First-principles data

MS1 run on Cd5 S1 Se1 Te3 (Cm, monoclinic) finished: calculated largest eigenvalue gap in the neighborhood of the Fermi level = 0.461 eV, calculated HOMO-LUMO energy gap ΔEHL = 0.461 eV
r²SCAN run on Al1 Ga8 Pd6 (R-3, rhombohedral), neutral Pd vacancy, periodic cell with 30 atoms finished: D(E) averaged from about 0.4 eV below to about 0.4 eV above EF = 0.259 states/eV per atom
GGA-PBEsol run on ScAlO3 perovskite (Pnma), Mo substituting for Al, 1 in 8 finished: substitutional energy = 5.2 eV
r2SCAN+rVV10+SOC run on Mo5 V2 (C2/m, monoclinic), (001) surface plane, film 13.6 angstroms in thickness finished: calculated VBM–CBM gap = 0.0 eV
r²SCAN run on Ge1 Ru4 Sn1 Zn2 (P4/mmm, tetragonal), Pb replacing Sn, sublattice concentration 1/4 finished: substitutional energy = 1.5 eV
r²SCAN run on Ca2Pt6Si3 (P31m), As substituting for Si, 1 in 9 finished: D(E) averaged from about 0.4 eV below to about 0.4 eV above EF = 0.370 states/eV per atom
r2SCAN+D3(BJ) run on Pt1 Se5 Ta1 (Cmcm, orthorhombic), sheet, 2 monolayers finished: D(E) averaged from about 0.2 eV below to about 0.2 eV above EF = 0.213 states/eV per atom
vdW-DF-cx run on Ti4Ru (R-3m), (11-20) surface, 4.4 Å film finished: D(E) averaged from about 0.2 eV below to about 0.2 eV above EF = 1.702 states/eV per atom
r²SCAN run on Ir3 Mn1 (P-6m2, hexagonal), (11-20) surface plane, film 6.7 angstroms in thickness (remark: doubtful) finished: electron work function = 4.6 eV
GW (G0W0@r2SCAN) run on α-cristobalite SiO2 (P41212), Au substituting for Si, 12.5% Au finished: calculated largest eigenvalue gap in the neighborhood of the Fermi level = 3.340 eV, calculated HOMO-LUMO energy gap ΔEHL = 1.858 eV [lab value: undoped SiO2 (quartz, P3121): band gap = 9.0 eV (approximate)]
GGA-PBEsol run on Ge2 Ir1 Sr1 (C2/c, monoclinic), Na replacing Sr, sublattice concentration 1/8 finished: D(E) averaged from about 0.4 eV below to about 0.4 eV above EF = 0.470 states/eV per atom
LDA run on Hf4Zr2CN5 (C2/m) finished: D(E) averaged from about 0.4 eV below to about 0.4 eV above EF = 0.285 states/eV per atom
HISS run on Nb1 Pt5 V4 (P4/mmm, tetragonal) finished: calculated VBM–CBM gap = 0.0 eV
DD-r2SCANH run on Cl2 I2 Nb1 (Immm, orthorhombic), neutral I vacancy (site 2 of 2), periodic cell with 40 atoms finished: calculated largest eigenvalue gap in the neighborhood of the Fermi level = 1.451 eV, net spin magnetization integrated over the cell = 1 μB, maximum atom-resolved spin moment = 0.205 μB
LDA run on Cr4N (Fdd2), (010) surface, 4.6 Å film (remark: doubtful) finished: electron work function = 4.2 eV
GGA-PBEsol run on Ag1 Cu2 S4 Sb1 (I-42m, tetragonal), neutral Cu self-interstitial, 32-atom host supercell, chemical potentials taken from the elemental phases finished: energy of formation = 0.9 eV
mBEEF run on scheelite lutetium orthovanadate, Pb replacing vanadium, sublattice concentration 1/4 finished: net spin magnetization integrated over the cell = 1 μB, maximum atom-resolved spin moment = 0.173 μB
r²SCAN run on alpha-manganese molybdate, Co replacing Mn (site 2 of 2), sublattice concentration 1/4 (remark: not the ground state) finished: net spin magnetization integrated over the cell = 18 μB, maximum atom-resolved spin moment = 4.250 μB
HSE run on Hg4 Mg1 Se1 Te4 (Imm2, orthorhombic), (010) surface plane, film 9.1 angstroms in thickness (remark: doubtful: the cells may differ in a second way, such as a distortion that only some of them made, so their differences needn't come from the stated change) finished: ionization potential (IP) = 5.5 eV
GGA-PBEsol run on Y8C4Bi (C2/m) finished: average volume per atom = 21 A^3/atom
GGA-PBEsol run on Ir1 Pt3 Sc2 (R-3m, rhombohedral) finished: D(E) averaged from about 0.4 eV below to about 0.4 eV above EF = 0.884 states/eV per atom, Voigt–Reuss–Hill shear modulus = 91.34 GPa, Young's modulus (Voigt–Reuss–Hill average) = 239.3 GPa, elastic stiffness coefficient c11 = 347.4 GPa, elastic stiffness coefficient c12 = 153.6 GPa, elastic stiffness coefficient c13 = 131.3 GPa
HSE run on HfZr3O8 (C222), Nb substituting for Zr (site 1 of 2), 1 in 12 finished: calculated largest eigenvalue gap in the neighborhood of the Fermi level = 3.694 eV, calculated HOMO-LUMO energy gap ΔEHL = 1.612 eV, net spin magnetization integrated over the cell = 1 μB, maximum atom-resolved spin moment = 0.573 μB
r²SCAN run on Cd1 Fe2 Mn1 (P4/mmm, tetragonal), Mg replacing Mn, sublattice concentration 1/8 finished: substitutional energy = 0.2 eV
AM05 run on N6 O1 P4 (Pnnm, orthorhombic), (010) surface plane, film 3.4 angstroms in thickness (remark: doubtful: it includes the strain energy of another functional's geometry) finished: γ_surf = 1.4 J/m²